First-principles data

| compound | case | method | remark | result |
|---|---|---|---|---|
| α-cristobalite SiO2(101) with 4.9 single silanols per nm² | etch step (*O)2SiF2 + CH2F2(g) → (*O)SiF3 + *OCH2F (CH2F2 breaking the Si-O back bond; once the site has reacted with 1 HF), 1.63 nm² cell | HSE06-D3(BJ)//r2SCAN+rVV10 | not checked against measurements | reactant adsorption energy (negative if bound) -0.30 eV; reaction energy from separated reactants to product 0.00 eV; energy change on forming the product from the separated reactants at the most favourable site identified -0.14 eV |
| otherwise H-terminated Si(110) | reaction Si2H6(g) → Si2H5* + H* (dissociative adsorption) at two bonded surface atoms (bare Si and bare Si), surface cell area 1.25 nm² | RPBE//r2SCAN+rVV10 | not checked against measurements | adsorption energy before reaction (negative if bound) 0.19 eV; reaction energy relative to the separated reactants -1.57 eV |